DFT results

Formula & Space group & Method & Remark & E$_f$ [eV/atom] \\
\hline
K$_2$HOBr & P2$_1$/m & MACE-MPA-0 (machine-learned potential) & - & -1.63 \\
Ca$_6$Cu$_2$Au & P$\bar{3}$1m & DFT (r2SCAN) & - & -0.18 \\
Na$_3$Ba$_3$PBi$_2$ & P$\bar{6}$2m & r²SCAN-L & doubtful: it includes the strain energy of another functional's geometry & -0.89 \\
Ba$_4$SbTe$_2$Br & I4/mmm & MACE-MPA-0 (machine-learned potential) & - & -1.70 \\
Fe2CoNi3 & Cmmm & DFT-PBEsol & - & -0.05 \\
Sr$_2$Mg$_6$Zn$_3$ & P$\bar{6}$2m & MACE-MPA-0 (machine-learned potential) & - & -0.08 \\
Sr$_2$NiSbO$_6$ & Fm$\bar{3}$m & SCAN & - & -2.21 \\
Cu$_8$TiPt$_2$ & Cm & PET-OMat-S (machine-learned potential) & - & -0.15 \\
Hf$_3$Se$_2$ & I4/mmm & MS0 & doubtful: it includes the strain energy of another functional's geometry & -0.94 \\
PdPt$_3$Te$_5$Se$_3$ & R3 & MACE-MPA-0 (machine-learned potential) & - & -0.30 \\
Bi8TeSe3S2 & Pm & r²SCAN+D3(BJ) & - & -0.30 \\
SnSi5Ge8 & Cm & DFT (r2SCAN) & - & 0.04 \\
MgPtGa3 & I4mm & MACE-MPA-0 (machine-learned potential) & - & -0.42 \\
HfSnPtSe$_6$ & Cm & r²SCAN+D3(BJ)-ATM & - & -0.79 \\
Mg7ScRh2Ag6 & I4mm & DFT (LDA) & - & -0.38 \\
Pt$_4$S$_3$Se$_3$Te$_2$ & Cm & HSE06+D3(BJ) & doubtful: it includes the strain energy of another functional's geometry & -0.43 \\